{"formula": "zinc-blende SiGe", "sg": "F-43m", "case": "Sn on Ge's site next to a vacancy of Si, an ordered alloy, charge -1, spin 1/2, about Cs symmetry, nucleus: Si with 4 Ge at 2.39 to 2.41 Å, 2.41 Å from the atom with the most spin, mean of 2 alike", "xc": "HSE06 hybrid DFT", "remark": "sensitive to the k-mesh", "local spin population from Voronoi analysis [electrons]": 0.036, "s contribution to the site's PAW-sphere spin magnetisation [electrons]": 0.001, "PAW-sphere p spin population of the atom [electrons]": 0.012, "d contribution to the site's PAW-sphere spin magnetisation [electrons]": 0.002}
{"formula": "SiO2/strained-Si0.75Ge0.25(110) (in-plane lattice constant of Si)", "case": "Si atom (bonded to 1 H at 1.51 Å, 1 O at 1.72 Å and 3 Si at 2.36 to 2.45 Å; bonded to the added H; 0.4 Å into the Si0.75Ge0.25 from the interface) at interstitial H (charge -1; 0.1 Å into the Si0.75Ge0.25 from the interface) in a stack", "xc": "HSE06 ΔSCF", "remark": "atoms' shifts narrowly missed their lab check; one small model of the interface; the frozen core made Si's shifts 12% too large in test molecules", "Si 2p BE shift (reference: mean line position inside defect-free Si0.75Ge0.25) [eV]": -0.08}
{"formula": "GeH4 adsorbed at the bare (001) face of monoclinic HfO2", "case": "coverage 0.95 per nm², intact", "xc": "r²SCAN+rVV10", "remark": "the surface is metastable, as it has a lower form; at best metastable, as a reacted form is lower in r2SCAN+rVV10", "shortest H-Hf bond length between adsorbate and surface [angstrom]": 2.26, "largest adsorption-induced change in Ge-H bond length [angstrom]": 0.040}
{"formula": "tetragonal (P42/nmc) Hf0.5Zr0.5O2 with Ge on 6.25% of the cation sites and Ce on 6.25% of the cation sites", "case": "stress-free, one quasi-random Hf14Zr14Ge2Ce2O64 cell", "xc": "r²SCAN+rVV10", "average effective coordination number of Ce": 7.8, "average bond length of Ce [angstrom]": 2.304, "average effective coordination number of O": 3.2, "average bond length of O [angstrom]": 2.112}
{"formula": "sp²-bonded amorphous phase of BN", "case": "reaction B-N + H2S → B-SH + H-N of one molecule with one B-N bond, at one 1.48 Å bond picked for a low transition state and for a low product, with the attacked B bonded to 3 N, and the leaving N to 3 B at angles of 102° and 143° to the bond", "xc": "PBE0-D3(BJ) on r²SCAN+rVV10 geometries", "remark": "the glass is a bond-switching model; the highest of 2 saddles", "calculated HOMO–LUMO gap of the transition-state cell at Γ [eV]": 4.32}
{"formula": "unmodified molybdenum (110)", "case": "ordered monolayer of the thiol C7H8S (R-SH → RS* + ½ H2, R = benzyl), 4.77 molecules per nm², 2 per cell", "xc": "r²SCAN+rVV10 on rev-vdW-DF2 geometries", "remark": "not checked against measurements", "ΔE_rxn per molecule (vs uncoated surface + gas, negative if favourable) [eV]": -2.97, "work function Φ of the uncoated substrate [eV]": 4.77}
{"formula": "sapphire (Al2O3)", "case": "Ir in an interstitial position (Ir_i), charge +2, spin 1/2, about Ci symmetry, nucleus: Al with 6 O at 1.81 to 2.09 Å, 2.87 Å from the atom with the most spin, mean of 2 alike", "xc": "PBEsol on HSE06 geometries", "remark": "the isotropic part lacks core polarization", "²⁷Al isotropic hyperfine coupling constant [MHz]": -2.04, "b(²⁷Al) = (A∥ − A_iso)/2 [MHz]": 0.67}
{"formula": "a shorted capacitor of wurtzite Al0.67Sc0.33N (0001) between Ru(0001) electrodes", "case": "8 cation planes thick, ordered alloy with zigzag chains of the rarer cation, hcp Ru strained to fit the film, abrupt single-domain model, with 1 N added for each outermost cation at its top interface, polarized away from the top interface", "xc": "TASK on r²SCAN+rVV10 geometries", "remark": "not checked against measurements", "out-of-plane electric field Ez inside the film (negative if antiparallel to P) [MV/cm]": -6.0}
{"formula": "TiI4* + SiI3* → TiI3* + SiI4* on the Si-terminated C49-TiSi2(021) surface, Miller indices referred to axes a < c < b", "xc": "harmonic transition-state theory on r²SCAN+rVV10//rev-vdW-DF2", "remark": "the same calculation in rev-vdW-DF2 missed its lab check on barriers; the surface itself rearranges; an adsorbate has partly split; close to its periodic image, so may depend on the cell's size; further bonds break past the saddle", "log10 of the forward rate coefficient in s⁻¹ per surface site at 200 °C, for unit coverages of the reactants": -0.7, "log10 of the forward rate coefficient in s⁻¹ per surface site at 300 °C, for unit coverages of the reactants": 1.9, "log10 of the forward rate coefficient in s⁻¹ per surface site at 400 °C, for unit coverages of the reactants": 3.7}
{"formula": "CH3C(CH2)OH adsorbed on the Al-terminated NiAl(100) surface", "xc": "r²SCAN+rVV10//rev-vdW-DF2", "remark": "the same calculation in rev-vdW-DF2 missed its lab check", "adsorption energy (negative values indicate binding) [eV]": -2.52, "formation energy (gas-phase references: CH4, H2O, H2) [eV]": 1.20}
{"formula": "amorphous phase of In-Ga-Zn-O with 2:1:2 cation stoichiometry", "case": "Zn atom (bonded to 3 O; to 4 O without the defect; 1.76 Å from the defect) at an O vacancy (charge 0; the missing O was bonded to 3 In and 1 Zn; nearest metals In at 1.7 Å, Zn at 1.8 Å, In at 2.1 Å, In at 2.6 Å and Zn at 3.5 Å)", "xc": "LAK on r²SCAN geometries", "remark": "such values missed their lab check; a learned potential made the glass; the sign means little, as η is near 1", "⁶⁷Zn quadrupole coupling C_Q (eQV_zz/h) [MHz]": -13.7}
{"formula": "SiHCl3* → SiHCl2* + Cl* on Ni-precovered, Si-terminated NiSi2(111) (15.6 Ni/nm²)", "case": "1.15 nm² cell", "xc": "optB88-vdW//rev-vdW-DF2", "remark": "the same calculation in rev-vdW-DF2 missed its lab check on clean surfaces' barriers; a reactant or product has no intact minimum", "reverse barrier referenced to the products adsorbed separately [eV]": 0.52, "transition-state energy referenced to the vapor-phase reactant [eV]": -1.10, "ΔΔE_TS (covered − clean, each vs. gas phase) [eV]": -1.08}